Simulation summary

Formula & Case & Method & Remark & Segregation energy from interstitial solution in bulk molybdenum to the energetically most favourable site (negative if bound) [eV] \\
\hline
H at the Σ11 (332)[1-10] symmetric tilt grain boundary in bcc Mo & one solute atom per 0.93 nm² & DFT (r2SCAN) & this method missed its lab check & -0.83 \\